Simulation summary

compound; space group; system; method; remark; result
La3IrNi2Zn3; -; slab model of the (10-10) surface, about 12 Å thick (on the ordered crystal's own axes), with Ce for the outermost La; GGA-PBEsol; -; "average nearest-neighbor distance 2.661 angstrom; height difference Δz between the highest and lowest atoms 10.78 angstrom; distance from a substituted site to the nearest host atom in the film 2.567 angstrom"
Hf2VN3; No. 164; neutral Hf-on-vanadium antisite defect (Hf_{V}), 24-atom cell; MGGAC; doubtful; density of states within about 0.4 eV of the Fermi energy 0.388 states/eV per atom
MgCo5Ga4; No. 123; (110) surface, 4.1 Å film; GGA-PBEsol; -; γ_surf 1.62 J m-2
Lu5SbTeO12; No. 1; -; r2SCAN+rVV10; doubtful: it includes the strain energy of another functional's geometry; enthalpy of mixing ΔH_mix from the R-3 end members Sb6TeO12 and Lu6TeO12 22.68 meV atom⁻¹
BaPd2Ga; No. 194; (10-10) surface, 7.6 Å film; r²SCAN; -; γ_surf 1.08 J m-2
CoTi2S4; No. 12; (100) surface, 16.4 Å film; GGA-PBEsol; -; γ_surf 2.69 J m-2
stannite Cu2ZnGeS4; I-42m; Fe substituting for Cu, 1 in 10; r2SCAN+rVV10; -; "total spin magnetic moment of the cell 3 μB; maximum spin magnetic moment on a single atom 2.722 μB"
IrNi4Zn5; No. 123; -; GGA-PBEsol; -; K0 183 GPa